{"compound": "monoclinic ordered CdS₀.₅Se₀.₅", "space_group": "Pm", "system": "-1% uniaxial strain along [100]", "method": "PET-MAD-S 1.6 (machine-learned potential)", "strain energy per atom [meV per atom]": 0.383, "applied uniaxial stress (σ > 0 for tension) [GPa]": -0.450}
{"compound": "Hg7ZnSe3Te5", "space_group": "R3m", "method": "DFT-PBEsol", "V/N [Å³/atom]": 31.6}
{"compound": "tetragonal NbHfO₄", "space_group": "P4̄m2", "system": "on the lattice of HfTiO4", "method": "DFT (LDA)", "density of states within about 0.2 eV of the Fermi energy [states/eV per atom]": 0.704}
{"compound": "monoclinic AlBNSb", "space_group": "Cm", "method": "optB88-vdW", "ΔE_f [eV per atom]": -0.19}
{"compound": "trigonal Zn₆S₃SeTe₂", "space_group": "P3m1", "system": "-0.8% biaxial strain in the (0001) plane", "method": "DFT-PBEsol", "V/N [Å³/atom]": 22.3}
{"compound": "monoclinic Cd₆SSe₃Te₂", "space_group": "C2/m", "method": "DFT-r2SCAN", "average of the 6 shortest interatomic distances from the Cd site [Å]": 2.907}
{"compound": "Hg6SSe2Te3", "space_group": "P3m1", "method": "Stillinger-Weber (force field)", "K_0 [GPa]": 48}
{"compound": "HfZrTi2N4", "space_group": "R3m", "system": "+2% biaxial strain in the (0001) plane", "method": "DFT-PBE", "density of states within about 0.2 eV of the Fermi energy [states/eV per atom]": 0.366, "strain energy per atom [meV per atom]": 12.03, "average in-plane normal stress (+ tensile, − compressive) [GPa]": 8.888}